Calculated properties

Formula; Space group; Case; Functional; Remark; Result
RhTa (001) surface; P4/nmm, no. 129; 6.0 Å slab; r²SCAN-L; doubtful; density of states within about 0.2 eV of the Fermi level 1.214 states/eV per atom
Sc2MnFeCGe2; Cm; (010) surface, 9.2 Å film; LDA; -; "density of states within about 0.2 eV of the Fermi level 0.790 states/eV per atom; spin polarisation near the Fermi level -4.15 %; largest spin moment on one atom 2.249 μB"
Sc2AgGa2; P4/mbm; (100) surface, 13.4 Å film; PBEsol; -; density of states within about 0.2 eV of the Fermi level 0.859 states/eV per atom
GdTe2; P4/nmm; (100) surface, 11.0 Å film; r²SCAN; doubtful; "density of states within about 0.2 eV of the Fermi level 0.330 states/eV per atom; spin polarisation near the Fermi level 9.23 %"
TiTa2Ru5Al2; P4/mmm; -; HSE06; -; density of states within about 0.2 eV of the Fermi level 0.160 states/eV per atom
NiPd₂; I4/mmm, no. 139; -; WC; -; "density of states within about 0.2 eV of the Fermi level 1.516 states/eV per atom; mean Fermi velocity 2.907 10⁵ m/s; spin polarisation near the Fermi level -68.17 %; largest spin moment on one atom 0.886 μB"
SnPd₅Te₂; I4/mmm, no. 139; 2D slab, number of layers: 2; TASK; -; density of states within about 0.2 eV of the Fermi level 0.371 states/eV per atom
AlGaZn₂Ca (100) surface; Imm2, no. 44; 6.1 Å slab; HSE06; -; density of states within about 0.2 eV of the Fermi level 0.468 states/eV per atom
Y3RhPd2Sn3; P-62m; (10-10) surface, 13.0 Å film; HSE06; -; density of states within about 0.2 eV of the Fermi level 0.362 states/eV per atom
In₅Y₄Ba (110) surface; P4/mmm, no. 123; 8.0 Å slab; HSE06; -; density of states within about 0.2 eV of the Fermi level 0.654 states/eV per atom
BaRh2Zn; R3m; (11-20) surface, 6.6 Å film; HSE06; -; density of states within about 0.2 eV of the Fermi level 0.506 states/eV per atom
Al₄Cr₃ (100) surface; I4/mmm, no. 139; 4.5 Å slab; AM05; doubtful; "density of states within about 0.2 eV of the Fermi level 0.613 states/eV per atom; spin polarisation near the Fermi level -15.84 %; largest spin moment on one atom 3.860 μB"